Calculated properties

hexagonal WB2(0001)/orthorhombic Ag3Sn(100); r2SCAN+rVV10; work of separation: 3.53 J/m²; shortest distance across: 2.90 Å; contact potential: 0.287 eV
cubic V3Sn(110)/monoclinic TiS3(001); r2SCAN+rVV10 (remark: this method failed a lab check: work of separation); work of separation: 4.63 J/m²
orthorhombic SrGd2O4(001)/InSe(0001) (P-6m2); r2SCAN+rVV10; work of separation: 0.381 J/m²; shortest distance across: 2.94 Å; interface dipole: -0.219 eV
Fd-3m SrPd2(100) on I-42m Cu2ZnGeS4(001); r2SCAN+rVV10 (remark: this method failed a lab check: work of separation); work of separation: 1.73 J/m²
cubic BaSe(100)/trigonal SiO2(01-11); r2SCAN+rVV10; work of separation: 0.544 J/m²; shortest distance across: 2.27 Å; interface dipole: -1.23 eV
Fm-3m VN(100) on P-3m1 BaMg2Bi2(0001); r2SCAN+rVV10 (remark: this method failed a lab check: work of separation); work of separation: 0.933 J/m²
P4/nmm AgLaOS(001) on Fd-3m Ge(110), fit 3; r2SCAN+rVV10; work of separation: 1.17 J/m²; shortest distance across: 2.50 Å; interface dipole: -0.617 eV
C40 NbGe2(10-10)/triclinic HfZrO4(101) [baddeleyite (-101)]; r2SCAN+rVV10 (remark: this method failed a lab check: work of separation); work of separation: 1.73 J/m²
Ta(110) bonded to TiAl-terminated Ti3AlC(111); r2SCAN+rVV10; work of separation: 4.79 J/m²; work of adhesion (at most twice the metal's surface energy): 4.79 J/m²; contact angle: 47.5 degrees; spacing: 2.30 Å
tetragonal AlGaAs2(100) [zincblende (110)]/orthorhombic Sc2Se3(001); r2SCAN+rVV10; work of separation: 1.24 J/m²; shortest distance across: 2.45 Å; interface dipole: 0.470 eV
cubic Rb2S(111)/tetragonal La2Pd2O5(110); r2SCAN+rVV10; work of separation: 0.957 J/m²; shortest distance across: 2.71 Å; interface dipole: 0.304 eV
cubic HfO2(110)/tetragonal BiOF(001); r2SCAN+rVV10; work of separation: 0.846 J/m²; shortest distance across: 2.19 Å; interface dipole: 0.545 eV